Calculated properties

When SrPdAs (10-12) (P6_3/mmc, hexagonal) is calculated with r²SCAN, the surface formation energy is 0.81 J/m².